Computed values

NbPt$_5$ (space group Cmmm, no. 65) by DFT-r2SCAN -> unscreened Drude plasma frequency ħω_p 4.46 eV, lowest unscreened intraband plasma energy over electric-field directions 3.63 eV, absorptance averaged over the solar spectrum in the opaque limit 36 %, T$_{vis}$ of a 10 nm film 10 %, hyperbolic spectral bandwidth Δ(ħω) 0.00 eV, avg. Im ε$_{inter}$ for λ from 800 to 2500 nm 42
Sr2PtGa3 (space group Pmm2) by DFT-r2SCAN -> unscreened Drude plasma frequency ħω_p 4.32 eV, lowest unscreened intraband plasma energy over electric-field directions 3.75 eV, lowest plasmon energy ħω_pl 3.06 eV, width Δ(ħω) of the transparency band above the plasmon 0.00 eV, −Re(ε)/Im(ε) at a wavelength of 633 nm 0.52, absorptance averaged over the solar spectrum in the opaque limit 42 %
Ca$_3$La$_2$Ir$_2$ (space group C2/m, no. 12) by DFT-r2SCAN -> unscreened Drude plasma frequency ħω_p 2.31 eV, lowest unscreened intraband plasma energy over electric-field directions 2.01 eV, lowest plasmon energy ħω_pl 9.75 eV, absorptance averaged over the solar spectrum in the opaque limit 48 %, T$_{vis}$ of a 10 nm film 35 %, hyperbolic spectral bandwidth Δ(ħω) 0.00 eV
NbRh$_6$Zn$_5$ (space group Cmmm, no. 65) by DFT-r2SCAN -> unscreened Drude plasma frequency ħω_p 4.09 eV, lowest unscreened intraband plasma energy over electric-field directions 3.60 eV, lowest plasmon energy ħω_pl 14.08 eV, absorptance averaged over the solar spectrum in the opaque limit 43 %, T$_{vis}$ of a 10 nm film 19 %, hyperbolic spectral bandwidth Δ(ħω) 0.00 eV
MgAg$_8$Au$_2$ (space group C2/m, no. 12) by DFT-r2SCAN -> unscreened Drude plasma frequency ħω_p 7.49 eV, lowest unscreened intraband plasma energy over electric-field directions 7.38 eV, −Re(ε)/Im(ε) at a wavelength of 633 nm 6.5, absorptance averaged over the solar spectrum in the opaque limit 12 %, T$_{vis}$ of a 10 nm film 56 %, hyperbolic spectral bandwidth Δ(ħω) 0.00 eV
Hf2Mo3Si (space group P63/mmc) by DFT-r2SCAN -> unscreened Drude plasma frequency ħω_p 4.21 eV, lowest unscreened intraband plasma energy over electric-field directions 4.05 eV, lowest plasmon energy ħω_pl 20.69 eV, absorptance averaged over the solar spectrum in the opaque limit 38 %, T$_{vis}$ of a 10 nm film 16 %, hyperbolic spectral bandwidth Δ(ħω) 0.00 eV
Y$_2$PS (space group P4/mmm, no. 123) by DFT-r2SCAN -> unscreened Drude plasma frequency ħω_p 5.05 eV, lowest unscreened intraband plasma energy over electric-field directions 4.99 eV, lowest plasmon energy ħω_pl 1.84 eV, width Δ(ħω) of the transparency band above the plasmon 0.00 eV, absorptance averaged over the solar spectrum in the opaque limit 50 %, T$_{vis}$ of a 10 nm film 74 %
In3Sb (space group Pmmm) by r²SCAN+rVV10 -> unscreened Drude plasma frequency ħω_p 7.77 eV, lowest unscreened intraband plasma energy over electric-field directions 6.60 eV, lowest plasmon energy ħω_pl 11.89 eV, −Re(ε)/Im(ε) at a wavelength of 633 nm 1.4, absorptance averaged over the solar spectrum in the opaque limit 17 %, T$_{vis}$ of a 10 nm film 11 %
Ca2Pd5As2 (space group P4/mmm) by DFT-r2SCAN -> unscreened Drude plasma frequency ħω_p 3.82 eV, lowest unscreened intraband plasma energy over electric-field directions 3.76 eV, lowest plasmon energy ħω_pl 11.84 eV, −Re(ε)/Im(ε) at a wavelength of 633 nm 0.23, absorptance averaged over the solar spectrum in the opaque limit 40 %, T$_{vis}$ of a 10 nm film 30 %
Pd$_2$Pt$_5$B$_2$ (space group P$\bar{1}$, no. 2) by DFT-r2SCAN -> unscreened Drude plasma frequency ħω_p 5.44 eV, lowest unscreened intraband plasma energy over electric-field directions 4.98 eV, lowest plasmon energy ħω_pl 22.35 eV, −Re(ε)/Im(ε) at a wavelength of 633 nm 0.57, absorptance averaged over the solar spectrum in the opaque limit 32 %, T$_{vis}$ of a 10 nm film 28 %
DyPtAl (space group Pnma, no. 62) by DFT-r2SCAN -> unscreened Drude plasma frequency ħω_p 3.60 eV, lowest unscreened intraband plasma energy over electric-field directions 2.86 eV, lowest plasmon energy ħω_pl 15.27 eV, −Re(ε)/Im(ε) at a wavelength of 633 nm 0.21, absorptance averaged over the solar spectrum in the opaque limit 41 %, T$_{vis}$ of a 10 nm film 31 %
SrIrIn$_6$ (space group Pmma, no. 51) by DFT-r2SCAN -> unscreened Drude plasma frequency ħω_p 3.64 eV, lowest unscreened intraband plasma energy over electric-field directions 3.11 eV, lowest plasmon energy ħω_pl 12.17 eV, −Re(ε)/Im(ε) at a wavelength of 633 nm 0.32, absorptance averaged over the solar spectrum in the opaque limit 36 %, T$_{vis}$ of a 10 nm film 19 %
YNiBN (space group P4/nmm, no. 129) by DFT-r2SCAN -> unscreened Drude plasma frequency ħω_p 4.38 eV, lowest plasmon energy ħω_pl 15.93 eV, absorptance averaged over the solar spectrum in the opaque limit 53 %, T$_{vis}$ of a 10 nm film 46 %, hyperbolic spectral bandwidth Δ(ħω) 0.00 eV, avg. Im ε$_{inter}$ for λ from 800 to 2500 nm 13
La$_2$Cu$_3$Au (space group Fmmm, no. 69) by DFT-r2SCAN -> unscreened Drude plasma frequency ħω_p 4.69 eV, lowest unscreened intraband plasma energy over electric-field directions 4.02 eV, lowest plasmon energy ħω_pl 11.62 eV, −Re(ε)/Im(ε) at a wavelength of 633 nm 1.7, absorptance averaged over the solar spectrum in the opaque limit 33 %, T$_{vis}$ of a 10 nm film 51 %
La2Au4Ge3Bi (space group P-4m2) by DFT-r2SCAN -> unscreened Drude plasma frequency ħω_p 3.43 eV, lowest unscreened intraband plasma energy over electric-field directions 2.42 eV, lowest plasmon energy ħω_pl 12.32 eV, −Re(ε)/Im(ε) at a wavelength of 633 nm 0.08, absorptance averaged over the solar spectrum in the opaque limit 41 %, T$_{vis}$ of a 10 nm film 22 %
Pd$_8$Ga$_2$Sb (space group C2/m, no. 12) by DFT-r2SCAN -> unscreened Drude plasma frequency ħω_p 5.01 eV, lowest unscreened intraband plasma energy over electric-field directions 4.49 eV, −Re(ε)/Im(ε) at a wavelength of 633 nm 0.35, absorptance averaged over the solar spectrum in the opaque limit 37 %, T$_{vis}$ of a 10 nm film 30 %, hyperbolic spectral bandwidth Δ(ħω) 0.00 eV